Calculated properties

A Ga–C defect pair (Ga_Si–Cᵢ) in 4H-carborundum (4H polytype, charge 0, spin 1/2, on the quasi-cubic site of Si, about Cs symmetry, nucleus: C with 1 C at 1.28 Å, 2 Si at 1.80 to 1.97 Å and 1 Ga at 2.20 Å, part of the defect and with the most spin, mean of 2 alike) was studied in r²SCAN on HSE06 geometries (remark: in a test radical the isotropic part was over 25% off the all-electron value), where its A_iso(¹³C) equals 101 MHz and its anisotropic ¹³C HFC A_aniso (A∥ = A_iso + 2A_aniso) equals 28.8 MHz.
Al on C's site next to S on C's site in C (Fd-3m) (charge 0, spin 1/2, about Cs symmetry, nucleus: C with 4 C at 1.53 to 1.55 Å, 3.02 Å from the atom with the most spin, mean of 2 alike) was studied in HSE06 hybrid DFT, where its A_iso(¹³C) equals 14.3 MHz, its anisotropic ¹³C HFC A_aniso (A∥ = A_iso + 2A_aniso) equals 0.67 MHz, its site spin magnetisation (Voronoi-cell integration) equals 0.005 electrons, its s-projected spin magnetization within the atom's PAW sphere equals 0.002 electrons and its net p-electron spin within the atom's projector augmented-wave sphere equals 0.001 electrons.